| compound | space group | system | method | electron work function [eV] |
|---|---|---|---|---|
| Al2Ni6Nb3 | Im-3m, #229 | (210)-oriented surface, without spin polarization | r2SCAN | 4.30 |
| Th2CAs | P63/mmc, #194 | (10-12)-oriented surface | r2SCAN+rVV10 | 2.78 |
| Zr2Be4H3 | P6/mmm | (20-21) surface, another cut | r2SCAN | 4.23 |
| Ti2Al3 | C2/m | (201) surface | PBEsol | 4.40 |
| Ir2Ti3C2 | R-3m, #166 | (0001)-oriented surface | r2SCAN | 4.59 |
| Zr2HfN | Cmc21, #36 | (010)-oriented surface | r2SCAN | 3.39 |
| Ni14Nb2Ta2TiTe | I-4m2, #119 | (001)-oriented surface, without spin polarization | r2SCAN | 4.55 |
| Tc3Ni | P63/mmc | (30-31) surface, no spin | r2SCAN | 4.84 |
| Al10Ni5Fe4 | P4/m, #83 | (100)-oriented surface | r2SCAN | 4.28 |
| UCo15Ga16 | Fm-3m | (100) surface | r2SCAN | 4.39 |
| Al5GeP4 | R3m, #160 | (11-20)-oriented surface | PBEsol | 4.52 |
| CsRuIr2As3 | C2/m | (010) surface | r2SCAN | 1.53 |
| Na2Cd | P63/mmc | (10-10) surface | r2SCAN+rVV10 | 2.80 |
| CuRhAs | Pnma, #62 | (001)-oriented surface | r2SCAN | 4.63 |
| CuPt4Ba | P-6m2, #187 | (11-20)-oriented surface | r2SCAN | 4.06 |
| GaPt | P63/mmc, #194 | (20-21)-oriented surface | r2SCAN | 4.50 |